| compound | space group | case | method | remark | result |
|---|---|---|---|---|---|
| monoclinic gallium oxide | - | (H_i–V_Ga) defect complex, Ga site with 4 O ligands, mean bond length 1.84 Å, net spin moment 1 μB when the charge is +1 and 2 μB when it is 0, metastable geometry at charge +1 | HISS | may be a broken-symmetry spin state; one charge is never the lowest (negative U); the spin is unsure; the host also self-traps holes; from an extrapolated curve; such barriers missed their lab check, and real ones can be far lower | classical thermal barrier for hole capture from the 1D configuration-coordinate model, starting charge state 0 0.00 eV |
| silicon (Si) | - | (S_Si–C_Si) defect complex, spin-polarized, total moment 1 μB at charge state +1 and 0 μB at charge state 0 | HISS | such barriers missed their lab check, and real ones can be far lower | classical barrier to electron trapping by the defect in charge state +1, from configuration-coordinate curves 0.62 eV; Marcus electron-capture barrier, q = +1 0.54 eV; nonradiative hole capture barrier in the Marcus approximation, charge state 0 before capture 0.42 eV |
| IGZO (InGaZnO4) | #10 | (V_Ga–Zn_Ga) defect complex, ordered cation arrangement, net magnetization 0 μB (q = -2), 1 μB (q = -3), local-minimum rather than ground-state structure for q = -2 | r²SCAN | one charge is never the lowest (negative U); may be a broken-symmetry spin state; the pair isn't bound at some charges; from an extrapolated curve; such barriers missed their lab check, and real ones can be far lower | classical thermal barrier for hole capture from the 1D configuration-coordinate model, starting charge state -3 0.17 eV |
| gallium antimonide (GaSb) | - | Ni_Ga, spin-polarized, total moment 2 μB at charge state -1 and 1 μB at charge state -2 | DD-r²SCAN | such barriers missed their lab check, and real ones can be far lower | classical barrier to electron trapping by the defect in charge state -1, from configuration-coordinate curves 0.02 eV; Marcus electron-capture barrier, q = -1 0.02 eV; nonradiative hole capture barrier in the Marcus approximation, charge state -2 before capture 0.81 eV |